DFT results

According to GFN1-xTB (tight binding), ZrPt₃S₆Se₂ (P3m1, no. 156) (remark: doubtful: it relaxed to a cell whose proportions differ from the given one's by over 8%) has a density of states within about 0.4 eV of the Fermi level of 0.407 states/eV per atom.

At the DFT-PBEsol level, Ag₁₂Sn₃Sb (Pmm2, no. 25) (-1.5% uniaxial strain parallel to [100]) (remark: doubtful) shows a density of states within about 0.4 eV of the Fermi level of 0.246 states/eV per atom.

According to DFT-r2SCAN, WZrTi2Si8 (Amm2) (on the lattice of HfZrTi2Si8) has a density of states within about 0.4 eV of the Fermi level of 0.398 states/eV per atom.

At the DFT-r2SCAN level, Co10NiCu (P3m1) shows a density of states within about 0.4 eV of the Fermi level of 0.756 states/eV per atom, a spin polarisation near the Fermi level of -66.96 % and a largest spin moment on one atom of 1.979 μB.

According to DFT-PBE, ordered Zr₀.₂₅Ti₁.₇₅N (Amm2, no. 38) (-2% uniaxial strain parallel to [001]) has a density of states within about 0.4 eV of the Fermi level of 0.529 states/eV per atom, an energy relative to the unstrained cell of 5.857 meV/atom and a uniaxial stress, positive in tension of -7.454 GPa.

At the rVV10 level, Sn₂NbMo₂S₁₀ (P3̄m1, no. 164) shows a density of states within about 0.4 eV of the Fermi level of 0.422 states/eV per atom.

According to TPSS, PtNi₃PbSi (P3m1, no. 156) has a density of states within about 0.4 eV of the Fermi level of 0.582 states/eV per atom.

At the DFT (LDA) level, IrRh2Co9 (P-62m) (+1.5% biaxial strain in the (0001) plane) (remark: doubtful: the average over energy may be far from the value at the Fermi level itself, and can even change the other way) shows a density of states within about 0.4 eV of the Fermi level of 1.284 states/eV per atom.